According to r2SCAN+rVV10, Au2BiSb2 (R-3m) has an Au 5d projected DOS at the Fermi level (states/eV per Au atom) of 0.11, a Bi 6s projected DOS at the Fermi level (states/eV per Bi atom) of 0.016, a Bi 6p projected DOS at the Fermi level (states/eV per Bi atom) of 0.61, a Sb 5s projected DOS at the Fermi level (states/eV per Sb atom) of 0.045 and a Sb 5p projected DOS at the Fermi level (states/eV per Sb atom) of 0.55.
At the r²SCAN level, In7Cu2La3 (Cmmm) shows a La 5d projected DOS at the Fermi level (states/eV per La atom) of 0.95, a La 4f projected DOS at the Fermi level (states/eV per La atom) of 0.080, a Cu 3d projected DOS at the Fermi level (states/eV per Cu atom) of 0.13, an In 5s projected DOS at the Fermi level (states/eV per In atom) of 0.046 and an In 5p projected DOS at the Fermi level (states/eV per In atom) of 0.36.
According to r²SCAN, V4Ti2C3S3 (C2/c) has a Ti 3d projected DOS at the Fermi level (states/eV per Ti atom) of 0.39, a V 3d projected DOS at the Fermi level (states/eV per V atom) of 0.90, a C 2p projected DOS at the Fermi level (states/eV per C atom) of 0.065 and a S 3p projected DOS at the Fermi level (states/eV per S atom) of 0.10.
At the r2SCAN+rVV10 level, SrSb2 (P2_1/m) shows a Sr 4d projected DOS at the Fermi level (states/eV per Sr atom) of 0.017, a Sb 5s projected DOS at the Fermi level (states/eV per Sb atom) of 0.004 and a Sb 5p projected DOS at the Fermi level (states/eV per Sb atom) of 0.032.